First-principles data

compound, symmetry, case, method, remark, result
LiSbO₂, "C2/c, No. 15", -, DFT (r2SCAN), -, ΔH_f -1.7 eV atom⁻¹
InAl2Sb3, P63mc, -, r²SCAN+rVV10, -, V/N 31 Å³ per atom
YThGe₂, "Amm2, No. 38", -, DFT (r2SCAN), -, magnetization M 0.0 μB per atom
PtMoN₂, "P6̄m2, No. 187", -, DFT (r2SCAN), -, calculated bandgap 0.0 eV
SiTe2, I-4, -, hybrid DFT (HSE06), -, calculated bandgap 2.1 eV
Pb₇SnTe₈, "Fm3̄m, No. 225", "neutral tellurium monovacancy, Te-rich", r²SCAN+rVV10, -, formation energy E_f 2.3 eV
Tl3Zn2Ta3O14, R-3m, -, r²SCAN+rVV10, -, shear modulus G 62 GPa; E 165 GPa
HfRh, Pm-3m, -, DFT (r2SCAN), -, shear modulus G 20 GPa; E 58 GPa
α-alumina, -, -, DFT-PBEsol, -, magnetization M 0.0 μB per atom
Hg₃CdTe₂S₂, "C2, No. 5", -, hybrid DFT (HSE06), -, calculated bandgap 0.5 eV
CsLaIr₄Si₄, "P4/nmm, No. 129", -, DFT (r2SCAN), -, ΔH_f -0.8 eV atom⁻¹
tungsten trioxide, "Pnma, No. 62", -, HSE06+D3, -, magnetization M 0.0 μB per atom
Li₃Zr₆O₂, "P3̄m1, No. 164", -, "a learned potential, on slabs that it relaxed and DFT didn't", -, "area-weighted surface energy of the Wulff shape (MLIP-relaxed slabs, no DFT relaxation) 0.75 J/m²; relative area of the predominant {hkl} family on the equilibrium crystal shape (ECS), from MLIP-optimized slabs without DFT reoptimization 66 %; Wulff shape flatness (MLIP-relaxed slabs, no DFT relaxation) 3.7; elongation of the equilibrium crystal shape from slabs relaxed with a machine-learned potential rather than DFT 1; sphericity of the equilibrium crystal shape from slabs relaxed with a machine-learning potential rather than DFT 0.69"
Sr3AlN3, P21/c, (110) surface, r²SCAN+rVV10, may be polar, surface energy 1.0 J/m²
BeGaAlGeN₄, "I4̄, No. 82", (103) slab, DFT (r2SCAN), may be polar, surface energy 2.8 J/m²
AlSi₃C₃N, "P3m1, No. 156", zinc on the aluminum site, "r²SCAN, against HSE06's band edges", -, "acceptor level position above E_v 0.37 eV; trap depth of the deepest defect level, relative to the nearest band edge 0.37 eV; defect luminescence band maximum 2.40 eV; classical capture barrier height in the configuration coordinate diagram 3.80 eV"
orthorhombic YTiO₃, -, -, DFT (r2SCAN), -, calculated density 5.33 g/cm³; E_hull (compound itself excluded from the hull) 22 meV atom⁻¹; crystal binding energy relative to isolated atoms 7.00 eV atom⁻¹
SrCu16Be7Si8Te32, P-42m, -, HSEsol, -, ΔH_f -0.3 eV atom⁻¹
Mg₅MnO₆, "C2/m, No. 12", -, r²SCAN+U, -, calculated bandgap 3.4 eV
ScNb₂Tc₂, "I4/mmm, No. 139", -, DFT (r2SCAN), -, V/N 17 Å³ per atom
KAlHfSiN₄, "P2₁/m, No. 11", -, r²SCAN+rVV10, -, V/N 12 Å³ per atom
FeCuAl2, Fm-3m, (331) surface, DFT (r2SCAN), -, E_vac − E_F 4.6 eV
Na₂NiN, "P3̄m1, No. 164", -, DFT (r2SCAN), -, shear modulus G 29 GPa; E 74 GPa
Ta₃₅AgTe₅Se₅, "P2, No. 3", -, r²SCAN+rVV10, -, magnetization M 0.0 μB per atom
CsAgHfTe₃, "Cmcm, No. 63", -, r²SCAN+rVV10, without spin-orbit coupling, calculated bandgap 0.1 eV
Y5ZnSb3, P63/mcm, -, r²SCAN+rVV10, -, compression modulus 72 GPa
TaNbC, "P3̄m1, No. 164", -, DFT (r2SCAN), -, V/N 14 Å³ per atom
Ti₂Nb₄N₃I₂Cl₄, "C2/m, No. 12", -, r²SCAN+D4, -, ΔH_f -1.4 eV atom⁻¹
tungsten disulfide, "P6̄2c, No. 190", -, vdW-DF3-opt2, -, magnetization M 0.0 μB per atom
Hf₂Ta₄Rh₅Ir₂Sb₇, "P1, No. 1", (13̄2) slab, DFT (r2SCAN), may be polar, surface energy 1.8 J/m²
MnFeSb, "P4/nmm, No. 129", -, DFT (r2SCAN), -, V/N 18 Å³ per atom
Ag2Te2S, C2/m, -, r²SCAN+rVV10, -, shear modulus G 8 GPa; E 23 GPa